Zn5S2SeTe2 in R3m, +1% [1-100] uniaxial strain; DFT-PBEsol (remark: without LO-TO splitting); highest optical phonon frequency at Γ 323 1/cm
Fr2CuAgTiSe4 in C222, using the Fr2CuAgTiTe4 cell parameters; DFT-PBEsol (remark: without LO-TO splitting); highest optical phonon frequency at Γ 315 1/cm
CaScPt2Ga2 in P-3m1; PET-MAD-S 1.6 (machine-learned potential) (remark: without LO-TO splitting); highest optical phonon frequency at Γ 230 1/cm
HfCoGe2 in P4/nmm, (110) biaxial strain, ε∥ = +4.5%, ε⊥ = 0; DFT-HSE06 (remark: without LO-TO splitting); highest optical phonon frequency at Γ 301 1/cm